First-principles data

| Compound | Case | Method | Remark | Mass-weighted lattice relaxation ΔQ between the -1 and -2 charge states [amu^½ Å] | ΔR_max between charge states -1 and -2 [angstrom] |
|---|---|---|---|---|---|
| baddeleyite-type HfO₂ | Be_Hf center, total magnetic moment 1 μB for q = -1 and 0 μB for q = -2 | DD-r2SCAN | it has rearranged away from the named sites; one charge is never the lowest (negative U) | 3.22 | 0.19 |